Cs2KAlH6 [Fm-3m, no. 225] was studied in DFT (LDA), where its E_form equals -0.4 eV atom⁻¹. Within DFT-r2SCAN, Ba4AuZn [P4/mmm, no. 123] (lattice parameters set to Ba4CuZn values) is found to have an electronic DOS in a window of about ±0.2 eV centered on the Fermi energy of 1.054 states/eV per atom. BeHg4Se5 [I-4, no. 82] ((001) in-plane biaxial strain of -2%) was studied in vdW-DF2, where its mean atomic volume equals 30 A^3/atom. Within DFT-r2SCAN, CaRh2GaSi [I4mm, no. 107] is found to have an E_form of -0.9 eV atom⁻¹. ordered Sr0.75Ca0.25Ge [Cm, no. 8] was studied in MACE-MPA-0 (machine-learned potential), where its bulk elastic modulus equals 40 GPa. MgPb2I6 [C2/m, no. 12] was studied in PBEsol+D3(BJ), where its hole effective mass (harmonic mean over directions) equals 0.717 m₀. Pb4CdS3Se2 [I4mm, no. 107] ((110) in-plane biaxial strain of +0.75%) was studied in DFT-r2SCAN, where its strain energy equals 1.143 meV per atom and its direction-averaged in-plane stress σip (positive for tension) equals 0.889 GPa. orthorhombic FeS2 (+1.5% equibiaxial strain in (001), other strain components zero) was studied in PET-OMat-S (machine-learned potential), where its strain energy equals 6.616 meV per atom and its direction-averaged in-plane stress σip (positive for tension) equals 4.887 GPa. NaGaS2 [P-3m1, no. 164] was studied in WC+SOC, where its electron effective mass equals 0.45 m₀. W3MoSO7 [Pm] was studied in HSE06+D3(BJ), where its bulk elastic modulus equals 119 GPa. Within DFT-HSE06, MgSc3N [Pm-3m] is found to have a mean atomic volume of 18 A^3/atom. Within DFT-r2SCAN, Y4CuAg3Sn2 [Cm, no. 8] is found to have a density of 7.043 g/cm³, an average nearest-neighbor distance of 2.831 Å, a unit-cell edge length a of 8.932 Å, a lattice parameter b of 7.221 Å, a c lattice constant of 7.505 Å and a ∠(a, c) of the conventional cell of 107.3 deg. Within DFT-r2SCAN, CoInSn4 [P4/mmm] is found to have an electronic DOS in a window of about ±0.2 eV centered on the Fermi energy of 0.588 states/eV per atom, a directionally averaged bare plasma frequency of 4.933 eV, a basal-plane Drude plasma energy ħω_p of 5.024 eV, a Drude plasma energy ħω_p along the c axis of 4.746 eV, an orientationally averaged ρλ figure of merit of 14.07 10⁻¹⁶ Ω m² and an in-plane ρ0 × λ (⊥ c) of 14.22 10⁻¹⁶ Ω m². TlGa3Al2As6 [P3m1, no. 156] was studied in HISS, where its calculated band gap equals 1.0 eV. Cd2Pb2SeS3 [C2, no. 5] was studied in DFT (LDA) (remark: doubtful: it includes the strain energy of another functional's geometry), where its E_form equals -0.5 eV atom⁻¹. RhCu2 [P-3m1, no. 164] was studied in BEEF-vdW, where its lowest zone-centre optic mode frequency (negative when imaginary) equals 92.27 cm⁻¹. Within DFT-r2SCAN, H2AsPZrO6 [P3, no. 143] (remark: doubtful: it includes the strain energy of another functional's geometry) is found to have an E_form of -2.0 eV atom⁻¹. Rb2TlTaSe4 [I-42m, no. 121] was studied in DD-r2SCANH, where its calculated lowest direct bandgap equals 3.846 eV. Within DFT-HSE06, Rb2KNaAu4Se2S2 [Imm2] is found to have a density of 5.496 g/cm³, an average nearest-neighbor distance of 2.645 Å, a unit-cell edge length a of 6.552 Å, a lattice parameter b of 13.22 Å, a c lattice constant of 8.669 Å and a mean separation ⟨d⟩ between potassium and its 13 closest neighbors of 3.728 Å. Within MACE-MPA-0+D3(BJ) (machine-learned potential), Sc2O2IBr [C2/m, no. 12] is found to have an E_form of -2.9 eV atom⁻¹. Within rVV10, ScBrI2 [C2/m] (at 3 GPa) is found to have a calculated band gap of 1.0 eV. Within SCAN, MgHf2C [R3m, no. 160] is found to have an E_form of -0.5 eV atom⁻¹. Within MACE-MPA-0 (machine-learned potential), Ga3InP3Sb [Amm2, no. 38] is found to have an E_form of -0.3 eV atom⁻¹. chalcopyrite CdGeP2 [I-42d] (+0.5% biaxial strain in the (001) plane) was studied in PET-OMat-S (machine-learned potential), where its strain energy equals 0.354 meV per atom and its direction-averaged in-plane stress σip (positive for tension) equals 0.467 GPa.